DFT results

When S at the Σ5 (310)[001] symmetric tilt grain boundary in fcc Cu (substitutional at Cu site, 1.24 solute atoms/nm²) is calculated with r2SCAN + Landauer transport (remark: this method missed its lab check on pure metals' clean boundaries), the impurity-induced excess boundary resistance (resistance × area) is 0.146 fΩ m², the resistance–area product (RA) is 0.299 fΩ m², the average probability of electron reflection is 25.5 % and the G/A (Landauer) is 0.8526 ×10¹⁵ S/m². When interstitial C in α-quartz SiO2 (space group P3221) (charge +1, spin 1/2, about C1 symmetry, nucleus: Si with 3 O at 1.58 Å and 1 C at 1.97 Å, 2.69 Å from the atom with the most spin) is calculated with DFT-HSE06 (remark: a lower, rearranged state exists), the Voronoi spin population of the atom is 0.096 electrons, the s-orbital spin population in the atom's PAW sphere is 0.019 electrons, the local p-channel spin population (PAW-sphere projection) is 0.043 electrons and the d contribution to the site's PAW-sphere spin magnetisation is 0.018 electrons. When the reaction O-H* + SiMe3(NMe2) → O-SiMe3* + HNMe2 (SiMe3(NMe2) = (dimethylamino)trimethylsilane) on (-111) facet of monoclinic HfO2 bearing 2.3 terminal and 2.3 bridging hydroxyl (OH) groups per square nanometer (surface cell area 1.31 nm²) is calculated with ωB97M-V//r2SCAN+rVV10 (remark: r2SCAN+rVV10 missed its lab check on barriers; the reference surface relaxed to a lower form), the apparent activation energy relative to the separated reactants is -0.49 eV. We ran TASK on V_Si near the 4H-SiC/SiO2 interface, SiO2 on both polar faces (4H-SiC(0001) Si face against SiO2, interface 1, 5.8 Å into the 4H-SiC, 4 C nearest neighbours) (remark: one site in one model; the same calculation in HSE06 missed its lab check) and found that its effective Hubbard correlation energy U of the defect at charge -2 is 0.50 eV. We ran r2SCAN-D4//ωB97X-D3(BJ) on the gas-phase ion-pair formation e⁻ + TiCl4(CO) → TiCl4⁻ + CO⁺ + e⁻ (remark: not checked against measurements) and found that its minimum energy thermochemically required for the reaction at 0 K is 11.41 eV. We ran r2SCAN+rVV10 on polar orthorhombic (Pca21) ZrO2 with Y on 12.5% of the cation sites, Ce on 6.25% of the cation sites and compensating vacancies on 3.12% of the O sites (stress-free, one quasi-random Zr26Y4Ce2O62 cell, lowest unconstrained path found for polarization reversal in 32 formula units) (remark: not checked against measurements; the polar phase is strongly distorted) and found that its ΔEsw (switching barrier) is 8.3 meV per formula unit. When the reactant complex of the gas-phase ligand exchange Ni(CH2CHCH2)Cp + Al(CH3)3 → Ni(CH3)Cp + Al(CH2CHCH2)(CH3)2 (singlet) is calculated with r2SCAN-D4//ωB97X-D3(BJ) (remark: not checked against measurements), the enthalpy relative to the separated reactants at 298 K is -26.7 kJ/mol. We ran DFT (LDA) on a perovskite-type SrTiO3/CaTiO3 superlattice with (111) interfaces (alternating layers 1 and 3 cation planes thick, mechanically free) (remark: not checked against measurements) and found that its formation energy relative to 0.25 perovskite SrTiO3 + 0.75 perovskite CaTiO3 is 48.9 meV per formula unit. We ran rev-vdW-DF2 on surface-bound CO on the (321) facet of molybdenum (supercell area of 1.11 nm²) (remark: the surface itself rearranges; at best metastable in rev-vdW-DF2; a forced packing, past saturation; lies above a mixture of thinner and denser layers in rev-vdW-DF2) and found that its surface work function at 18.9 adsorbates/nm² is 6.37 eV and its average Bader charge per adsorbate at a coverage of 18.9 nm⁻² is -0.48 e. We ran r2SCAN molecular dynamics on one impact of a neutral 4 eV Xe atom on bare Pt(111) surface (incident angle 45° (0° = normal), undeflected path 1.40 Å from one Pt and 1.12 Å from a second, both in the top layer, sample at 0 K, depths referenced to the topmost host atom, negative outward) (remark: one trajectory, not a mean) and found that its slab kinetic energy at 466.8 fs is 0.46 eV and its slab kinetic energy at 508.8 fs is 0.48 eV. When the reaction Ru(dmbd)(CO)* → Ru(CO)* + dmbd* on Ru(10-11) (dmbd: 2,3-dimethylbutadiene) is calculated with optB88-vdW//rev-vdW-DF2 (remark: the same calculation in rev-vdW-DF2 missed its lab check; close to its periodic image, so may depend on the cell's size; a much lower path may exist; no saddle, and the path may rise further), the ΔE_max of the proposed path vs. adsorbed reactant is 0.96 eV. When the reaction O-H* + MoCl5 → O-MoCl4* + HCl at a full inhibitor layer of hexanethiol (bound by HexSH + OH* → C6H13S* + H2O; 4.5 per nm²) on a-Al2O3 with a surface OH coverage of 7.2 per nm² (at a gas pressure of 10 Pa, in a 1.11 nm² simulation cell) is calculated with transition-state theory on HSE06-D3(BJ)//r2SCAN+rVV10 (remark: not checked against measurements; from a constrained structure, not a true saddle; its electronic state is in doubt; one patch of a glass that a learned potential made; the slab has a lower form; with estimated vibrations), the base-10 logarithm of the per-site net rate in s⁻¹ at 250 °C, assuming no competing reactions is -18.2, the base-10 logarithm of the per-site net rate in s⁻¹ at 400 °C, assuming no competing reactions is -14.7 and the base-10 logarithm of the per-site net rate in s⁻¹ at 550 °C, assuming no competing reactions is -12.4. We ran DFT-HSE06 on interstitial Cl in amorphous Ga-Zn oxide (Ga:Zn = 1:2) (at a site where it rests at charge -1 as a chloride ion, with Cl bonded to Zn at 2.27 Å, Fermi level at the conduction band minimum, against ½Cl2) (remark: a learned potential made the glass; not checked against measurements; one site in one model) and found that its defect formation energy, q = -1 is -1.82 eV. We ran LAK on r2SCAN geometries on an O atom (of a hydroxyl; neighbours Zn at 2.02 Å (which has 4 O), Zn at 2.16 Å (5 O), In at 2.31 Å (3 O); H at 0.966 Å; 0.97 Å from the defect) at interstitial H (charge -1; as a hydroxyl; nearest metals Zn at 2.6 Å, Zn at 2.6 Å, In at 2.7 Å, Ga at 2.8 Å and Ga at 3.1 Å) in amorphous InGaZnO4 with a low mass density of 4.75 g cm⁻³ (remark: such values missed their lab check; a learned potential made the glass; metals trap two of the electrons, and in HSE06 such forms are almost never as stable as charge +1) and found that its ¹⁷O quadrupole coupling constant (C_Q) is -6.88 MHz and its electric field gradient asymmetry parameter is 0.66. We ran transition-state theory on ωB97M-V//r2SCAN+rVV10 on Mo(CO)6 adsorbed on a full inhibitor layer of butyltrihydroxysilane (bound by Si(nBu)(OH)3 + NH2* → SiC4H11O3* + NH3; 3.4 per nm²) on amorphous Si3N4 surface with 4.3 NH2 nm⁻² and 4.3 NH nm⁻² (surface cell area 1.16 nm²) (remark: not checked against measurements; one patch of a glass that a learned potential made; the slab has a lower form; with estimated vibrations) and found that its Arrhenius activation energy of molecular desorption at 250 °C is 0.45 eV, its log10 of the molecular desorption rate constant in s⁻¹ at 150 °C is 11.1, its log10 of the molecular desorption rate constant in s⁻¹ at 250 °C is 12.1 and its log10 of the molecular desorption rate constant in s⁻¹ at 350 °C is 12.8. When the elementary step MoO2(NH3)Br2* → MoO2Br2* + NH3* on the Mo/N termination of β-Mo2N(001) is calculated with rev-vdW-DF2 (remark: this method puts whole depositions too far uphill; the program warned about an electronic state), the surface reaction energy ΔE, each adsorbate in its own cell is -0.17 eV. When an isolated neutral Ne–V atom pair (zero of energy at infinitely separated atoms, lowest electronic state obtained) is calculated with scalar-relativistic LDA (remark: not checked against measurements), the interatomic potential energy U(r) at r = 0.9 Å is 66.92 eV, the interatomic potential energy U(r) at r = 1 Å is 44.18 eV, the interatomic potential energy U(r) at r = 1.1 Å is 28.46 eV, the interatomic potential energy U(r) at r = 1.2 Å is 17.84 eV, the interatomic potential energy U(r) at r = 1.3 Å is 11.04 eV and the interatomic potential energy U(r) at r = 1.4 Å is 6.825 eV. We ran TASK on r2SCAN geometries on GaAs (space group F-43m) doped with 8.1×10²⁰ cm⁻³ Ge occupying 3.7% of the As sublattice (periodic neutral impurities, r2SCAN lattice of the undoped host, spin-orbit coupling neglected) (remark: not checked against measurements) and found that its doping-induced shift of the lowest sublevel of the split valence band edge is -0.577 eV, its weight of the lowest split VBM level in the spectral function is 9 %, its energy shift upon doping of the second-lowest component of the split valence band maximum is 0.177 eV and its share of the valence-band-edge spectral weight in the second-lowest split level is 90 %. When an O atom (bonded to H and O, and to Ir of the surface) of intact adsorbed H2O2 on bare Ir(111) (coverage 0.98 per nm²) is calculated with RPBE ΔSCF on r2SCAN+rVV10 geometries (remark: not checked against measurements; at best metastable, as a reacted form is lower), the ΔEB(O 1s) relative to H2O2(g) (O bound to H and O) after adding Φ of the adsorbate-free surface is -2.43 eV. When the gas-phase dissociative ionization e⁻ + SnH2(PH3) → SnH2 + PH3⁺ + 2 e⁻ is calculated with B2GP-PLYP-D3(BJ)//ωB97X-D3(BJ) (remark: not checked against measurements), the minimum energy thermochemically required for the reaction at 0 K is 10.36 eV. When WSe2 (2H polytype, P63/mmc) containing 6.7×10²⁰ Nb atoms per cm³ on 4.17% of its W lattice sites (periodically doped bulk layered solid, neutral dopants, cell held at the pristine r2SCAN+rVV10 size and shape, no spin-orbit interaction) is calculated with TASK on r2SCAN+rVV10 geometries (remark: not checked against measurements), the energy of the conduction valley at 0.25 of the way from K to H relative to the band edge (undoped host) is 0.096 eV, the change on doping in the energy of the conduction valley at 0.25 of the way from K to H relative to the band edge is 0.027 eV, the depth of the valence valley at K below the valence band edge (undoped host) is 0.222 eV and the change on doping in the depth of the valence valley at K below the valence band edge is -0.041 eV. We ran DFT-r2SCAN on wurtzite AlN with B on 4.17% of the cation sites ((0001) film at 0% biaxial strain, one quasi-random Al46B2N48 cell, uniform polarization reversal through the layered hexagonal structure) (remark: not checked against measurements) and found that its ΔEsw (switching barrier) is 428.8 meV per formula unit and its energy difference between the reversed and initial states at fixed dopant positions is 0.0 meV per formula unit. We ran rev-vdW-DF2 on SiCl3I(ads) → SiCl2I(ads) + Cl(ads) on Si-terminated tetragonal WSi2(112) (remark: not checked against measurements) and found that its surface reaction energy ΔE, each adsorbate in its own cell is -1.58 eV. When surface decomposition of CH2CHCH2* to CH2CCH2* + H* on the Al termination of θ-CuAl2(001) is calculated with RPBE//rev-vdW-DF2, the activation barrier relative to the adsorbed reactant is 1.46 eV.